formula	space group	system	method	remark	result
AuSn3	Pm-3m	-	r2SCAN	-	average Fermi velocity 10.21 10⁵ m/s
hcp Y	-	-	PBEsol	-	average Fermi velocity 2.774 10⁵ m/s; intraband plasma frequency ωp (isotropic average) 4.183 eV; free-carrier plasma energy in the ab plane 3.513 eV; c-axis Drude plasma frequency 5.274 eV; direction-averaged ρλ 9.813 10⁻¹⁶ Ω m²; bulk resistivity × MFP, basal plane 14.01 10⁻¹⁶ Ω m²
hcp Mg	P63/mmc	-	r2SCAN	doubtful	average Fermi velocity 10.46 10⁵ m/s
hcp Cd	P63/mmc	+0.75% biaxial strain in the (10-10) plane	PBEsol	-	average Fermi velocity 13.31 10⁵ m/s; intraband plasma frequency ωp (isotropic average) 7.941 eV; direction-averaged ρλ 12.09 10⁻¹⁶ Ω m²; half-trace of the in-plane stress tensor (compression negative) 0.890 GPa
NaSn	P4/mmm	-	LDA	-	average Fermi velocity 10.04 10⁵ m/s
NiAs-type VP	-	-	TPSS	doubtful	average Fermi velocity 2.403 10⁵ m/s
B2 IrAl	Pm-3m	-	PBEsol	-	average Fermi velocity 4.601 10⁵ m/s; intraband plasma frequency ωp (isotropic average) 4.352 eV; direction-averaged ρλ 23.29 10⁻¹⁶ Ω m²
B2 MgSc	Pm-3m	-	optB88-vdW	doubtful	average Fermi velocity 3.071 10⁵ m/s
Au2CuIn	P-6m2	-	PBE	doubtful	average Fermi velocity 9.034 10⁵ m/s
VSe	P63/mmc	-	PBEsol	not the ground state; doubtful	average Fermi velocity 2.528 10⁵ m/s
hcp Re	-	at 5 GPa	PBEsol	doubtful	average Fermi velocity 5.253 10⁵ m/s
L12 TiPd3	-	lattice fixed to that of TiZn3	LAK	-	average Fermi velocity 2.565 10⁵ m/s
CsAu2	P6/mmm	-	PBEsol	doubtful	average Fermi velocity 9.303 10⁵ m/s
TiP	P63/mmc	-	PBEsol	doubtful	average Fermi velocity 3.353 10⁵ m/s
CuIr	P-6m2	-	SCAN	doubtful	average Fermi velocity 3.133 10⁵ m/s
B2 TiFe	-	lattice fixed to that of TiRu	LDA	-	average Fermi velocity 3.894 10⁵ m/s; largest single-site spin moment (m_max) 0.000 μ_B
D022 VAl3	I4/mmm	-	LDA	-	average Fermi velocity 2.198 10⁵ m/s
CaTl	Pm-3m	lattice fixed to that of CaHg	optB88-vdW	doubtful	average Fermi velocity 9.344 10⁵ m/s
WMo3	P4/mmm	-	LAK	-	average Fermi velocity 5.124 10⁵ m/s
hcp Sc	P63/mmc	-	LDA	-	average Fermi velocity 2.466 10⁵ m/s
B2 ScPt	-	-	r2SCAN	doubtful	average Fermi velocity 7.678 10⁵ m/s
B1 LaSb	-	-2% isotropic strain within the (001) plane	PBEsol	-	average Fermi velocity 4.914 10⁵ m/s; intraband plasma frequency ωp (isotropic average) 1.757 eV; free-carrier plasma energy in the ab plane 1.772 eV; c-axis Drude plasma frequency 1.726 eV; direction-averaged ρλ 84.24 10⁻¹⁶ Ω m²; bulk resistivity × MFP, basal plane 82.61 10⁻¹⁶ Ω m²
NaCl-type CdSe	-	-	PBEsol	-	average Fermi velocity 4.429 10⁵ m/s; energy difference ΔE with respect to the zincblende phase 92.66 meV per atom
AgAl3	Cmmm	-	LDA	doubtful	average Fermi velocity 10.66 10⁵ m/s